Compound; Space group; System; Theory; Remark; Result; experiment
YTaO4; Cmc2_1, No. 36; +3% uniaxial strain parallel to [001]; DFT-r2SCAN; -; "length of lattice vector a 3.831 Å; unit cell dimension b 14.97 Å; c 5.576 Å; crystallographic density D_x 6.935 g cm⁻³; mean distance to the closest neighbouring atom 2.004 Å; shortest Ta–X distance (X in the first shell) 1.874 Å"; unstrained YTaO4 (phase not stated): density 7.5 g/cm³ (Nb-activated phosphor)
IrSn4; Ccce, No. 68; -1.2% isotropic strain within the (010) plane; DFT-r2SCAN; -; "length of lattice vector a 6.274 Å; unit cell dimension b 11.72 Å; c 6.228 Å; crystallographic density D_x 9.674 g cm⁻³; mean distance to the closest neighbouring atom 2.751 Å; shortest Ir–X distance (X in the first shell) 2.751 Å"; -
BaCaAl4Se4Te4; C222, No. 21; -; AM05; -; "photon energy at which the absorption coefficient reaches 10 μm⁻¹ 2.915 eV; spectral reflectance at 589 nm 24.62 %; real part of the complex refractive index at 589 nm 2.970; imaginary part of the refractive index at 589 nm 0.000; real part of the complex refractive index at 193 nm 1.521; imaginary part of the refractive index at 193 nm 2.109"; -
Hf2VS6; R-3; at 2 GPa; OFR2; -; "spectral reflectance at 589 nm 35.80 %; real part of the complex refractive index at 589 nm 3.217; real part of the complex refractive index at 193 nm 2.155; imaginary part of the refractive index at 193 nm 1.514"; -
Fe7Co2Al3; Immm, No. 71; Immm configuration, 67% heteroatomic pairs; v2-sregTM; -; total magnetic moment per atom 1.5 Bohr magnetons per atom; -
Ca4Ir2RhPtN4; Fmmm, No. 69; -; PET-OMat-S (machine-learned potential); -; B_0 107 GPa; -
V4S5Se2Te; P3m1; -; DFT (LDA); doubtful: it includes the strain energy of another functional's geometry; heat of formation -0.9 eV atom⁻¹; -
Au2In2C3; R3m, No. 160; -; DFT-r2SCAN; -; volume per atom 17 Å3/atom; -